Calculated properties

Task: estimate the r2SCAN0 result for ZnIn$_{2}$SnO$_{6}$ (R3) (uniaxial strain ∥ [0001]: +2.4%, transverse dimensions constant).
Answer: calculated smallest direct gap 3.986 eV

Q: What does rSCAN give for AuSbSe2 (R-3m) (on the lattice of AuIrSe2) (remark: doubtful: the gap is so narrow that the bands may be crossed or inverted)?
A: The calculated band gap is 0.1 eV.

Q: What does DD-r2SCANH give for tetragonal Fr2SbIBr4 (I4mm)?
A: The calculated band gap is 4.4 eV.

Q: What does PET-MAD-S 1.6 (machine-learned potential) give for Ta$_{2}$N (P6$_{3}$/mmc) (keeping the Mo$_{2}$N lattice)?
A: The wavenumber of the lowest-lying optical phonon at the Brillouin zone centre (negative if imaginary) is 34.29 cm^-1.

Q: What does DFT (PBEsol) give for Cd$_{3}$Hg$_{3}$S$_{2}$Se$_{4}$ (P1)?
A: The polycrystalline transverse sound velocity is 1.505 km/s and the elastic Debye temperature θ$_{D}$ is 167.8 K.

Q: What does HSE06 hybrid DFT give for HfSiC$_{2}$ (Pmc2$_{1}$) (under biaxial strain of -3.6% in the (001) plane)?
A: The calculated smallest direct gap is 1.054 eV, the strain energy per atom is 33.53 meV atom⁻¹ and the mean in-plane stress σ$_{∥}$ (positive = tensile) is -11.13 GPa.

Q: What does r2SCAN meta-GGA give for CaCuPtSi$_{2}$ (I$\bar{4}$m2) (under biaxial strain of +2.4% in the (001) plane) (remark: without LO-TO splitting)?
A: The highest Γ-point phonon frequency is 394 cm^-1.

Task: estimate the r2SCAN meta-GGA result for InAlBSb3 (P3m1).
Answer: volume 27 Å³/atom

Q: What does MACE-MPA-0 (machine-learned potential) give for SrMo2Si2C (P4/mmm) (remark: without LO-TO splitting)?
A: The highest Γ-point phonon frequency is 402 cm^-1.

Q: What does DFT (PBEsol) give for PdIn$_{2}$ (P4/mmm)?
A: The room-temperature resistivity is 11 micro-ohm cm.

Q: What does RPA@PBEsol give for TaSi$_{2}$C$_{3}$ (P3m1) (remark: doubtful: it includes the strain energy of another functional's geometry)?
A: The formation enthalpy is 0.0 eV atom⁻¹.

Task: estimate the PBEsol+U result for NiGaF$_{6}$ (R$\bar{3}$).
Answer: magnetization M 0.4 μB per atom